Formula, System, Method, Remark, Result
decomposition of Ni(CO)4* to Ni(CO)3* + CO* on the (110) face of NiAl terminated by both aluminum and nickel and carrying 12.8 Al adatoms per square nanometer, 0.94 nm² cell, rev-vdW-DF2, the saddle has no imaginary mode on a rigid slab; the surface itself rearranges, breaking Ni-C bond distance at the TS 2.85 angstrom; zero-point vibrational energy correction to the forward reaction barrier -0.01 eV
the reaction Ni(CO)4* → Ni(CO)3* + CO* on Ni/Si-terminated NiSi(010) (axes b < a < c), -, rev-vdW-DF2, it probably has a faster way to split, "breaking Ni-C bond distance at the TS 2.12 angstrom; magnitude of the imaginary frequency at the transition state in the rigid-slab approximation 37 cm⁻¹; Q_ads^TS (Bader, net) -1.93 e; zero-point vibrational energy correction to the forward reaction barrier 0.00 eV"
reaction Ni(Cp)* + H* → Ni* + CpH* on Ni-terminated δ-Ni2Si(100) (axes b < a < c), -, rev-vdW-DF2, "the saddle is only one stage's, and another may be higher; DFT didn't follow the whole path", "breaking Ni-C bond distance at the TS 2.01 angstrom; r(C···H) of the newly forming bond in the transition structure 1.47 angstrom; magnitude of the imaginary frequency at the transition state in the rigid-slab approximation 825 cm⁻¹; Q_ads^TS (Bader, net) -0.34 e; zero-point vibrational energy correction to the forward reaction barrier -0.02 eV"
dissociation step *Ni(C2H5)Cl → *NiCl + *C2H5 on the (111) facet of Ni, -, rev-vdW-DF2, -, "breaking Ni-C bond distance at the TS 2.72 angstrom; magnitude of the imaginary frequency at the transition state in the rigid-slab approximation 37 cm⁻¹; Q_ads^TS (Bader, net) -0.32 e; zero-point vibrational energy correction to the forward reaction barrier -0.01 eV"